First-principles data

compound & symmetry & system & observed & functional & remark & result \\
\hline
BiScTe$_3$ & R3m, rhombohedral & 2D slab, 2 monolayers & - & mTASK & doubtful & calculated E$_g$ 0.31 eV \\
Rb$_2$TiSb$_2$ & Ibam, orthorhombic & - & - & DFT (PBEsol) & doubtful: the gap is so narrow that the bands may be inverted & electron effective mass 1.33 m₀ \\
BiSb$_3$S$_3$Te$_3$ & - & Mg atom occupying a Bi lattice site ($\mathrm{Mg_{Bi}}$) in a sheet, 1/4 substitution & - & DFT (PBEsol) & doubtful: the moment doesn't fit the electron count, so bands are partly filled on this k-mesh & total spin moment per cell 0.601 μB; largest atomic spin magnetic moment 0.034 μB \\
CsCl-type zirconium cobalt & - & (110) surface plane, film 11.1 angstroms in thickness & - & DFT (PBEsol) & not the ground state & D(E) averaged from about 0.2 eV below to about 0.2 eV above E$_F$ 0.866 states/eV per atom; spin polarisation near the Fermi level 1.16 %; largest atomic spin magnetic moment 0.148 μB \\
Au$_3$Sn$_3$Bi & R-3, rhombohedral & (0001) surface plane, film 12.1 angstroms in thickness & - & TM & - & WF 4.55 eV \\
Ga$_7$AlN$_6$P$_2$ & Cm, monoclinic & Si atom occupying a P lattice site ($\mathrm{Si_{P}}$) (next to 1 Al and 3 Ga), 1/4 substitution & - & r²SCAN+SOC & doubtful: it includes the strain energy of another functional's geometry & substitution energy 2.21 eV \\
InGa5P3Sb3 & P1 & neutral In interstitial, 24-atom cell & - & r2SCAN meta-GGA & - & largest displacement magnitude among host-lattice atoms 2.620 Å \\
AsBr₆La₆Sb₂ & P3̄1m, #162 & - & - & r²SCAN+D3(BJ) & - & formation energy -2.06 eV atom⁻¹ \\
LaAs2 & P21/c & (010) surface, 6.8 Å film & - & DFT (PBEsol) & doubtful & WF 4.12 eV \\
Hf$_3$GeO$_8$ & P2/m, monoclinic & - & - & DFT (PBEsol) & - & calculated largest gap near E$_F$ 2.525 eV; calculated occupied-unoccupied gap 2.525 eV \\
dipotassium peroxide & Cmce, orthorhombic & (110) surface plane, film 4.8 angstroms in thickness & - & r2SCAN meta-GGA & - & ionisation energy 2.29 eV \\
manganese distannide & I4/mcm, tetragonal & - & ordered moment = 2.33 μB (tetragonal, for Mn, 4.2 K) & DFT (PBEsol) & - & largest atomic spin magnetic moment 2.260 μB \\
Au13Cu2 & P-1 & Zn substituting for Au (site 6 of 7), 1 in 26 & - & r2SCAN meta-GGA & - & unit cell dimension a 5.022 Å; cell length b 7.022 Å; c-axis length 7.515 Å; average bond length at the dopant site (12 nearest neighbors) 2.829 Å; relative change in volume per atom -0.810 % \\
Co$_3$Si & P6$_3$/mmc, hexagonal & Cr atom occupying a Co lattice site ($\mathrm{Cr_{Co}}$), 1/18 substitution & - & DFT (PBEsol) & - & D(E) averaged from about 0.4 eV below to about 0.4 eV above E$_F$ 1.287 states/eV per atom; spin polarisation near the Fermi level 2.24 %; total spin moment per cell 1.11 μB; largest atomic spin magnetic moment 0.664 μB \\
Mn$_6$GeGa & Amm2, orthorhombic & - & - & MS-PBEl & - & calculated E$_g$ 0.00 eV \\
Mg3Y3Au2Cu & P-62m & - & - & PET-OMAD-S (machine-learned potential) & - & Hill-averaged shear modulus G$_H$ 24.39 GPa; Hill-averaged Young's modulus 65.31 GPa; single-crystal elastic constant C11 95.38 GPa; single-crystal elastic constant C12 47.65 GPa; single-crystal elastic constant C13 60.27 GPa; single-crystal elastic constant C33 80.74 GPa \\
KAgHfF$_6$ & P312, trigonal & neutral interstitial Ag ($\mathrm{Ag_{i}}$), simulation box of 27 atoms & - & r2SCAN meta-GGA & - & largest displacement magnitude among host-lattice atoms 0.885 Å \\
CaRhPtGa$_2$ & P4/nmm, tetragonal & (100) surface plane, film 4.2 angstroms in thickness & - & HSE06 hybrid DFT & - & WF 3.88 eV \\
V$_2$Pd & Fd-3m, cubic & - & - & r2SCAN meta-GGA & doubtful: the average over energy may be far from the value at the Fermi level itself, and can even change the other way & D(E) averaged from about 0.4 eV below to about 0.4 eV above E$_F$ 0.900 states/eV per atom \\
Sr$_4$PbSe$_5$ & I4/m, tetragonal & (100) surface plane, film 4.9 angstroms in thickness & - & r2SCAN meta-GGA & - & surface formation energy 0.56 J/m2 \\
Ge$_5$Si & R32, rhombohedral & P atom occupying a Si lattice site ($\mathrm{P_{Si}}$), 1/8 substitution & - & DFT-LDA & doubtful: it includes the strain energy of another functional's geometry & substitution energy 0.38 eV \\
AgCs₂NbSe₄ & C2/c, #15 & - & - & HSE06 hybrid DFT & - & unit cell dimension a 6.169 Å; cell length b 14.88 Å; c-axis length 25.80 Å \\
TiNbMo & P3m1, trigonal & (11-20) surface plane, film 8.9 angstroms in thickness & - & optB88-vdW & - & D(E) averaged from about 0.2 eV below to about 0.2 eV above E$_F$ 1.232 states/eV per atom \\
Ba$_4$HfRu$_3$O$_{12}$ & R-3m, rhombohedral & - & - & MACE-MPA-0 (machine-learned potential) & - & formation energy -2.33 eV atom⁻¹ \\